Calculated properties

VWB2 (Amm2) (at 10 GPa) was studied in r²SCAN+rVV10, where its density of states N(E) averaged over approximately E$_F$ ± 0.2 eV equals 0.402 states/eV per atom and its ⟨v$_F$⟩ equals 5.152 10⁵ m/s.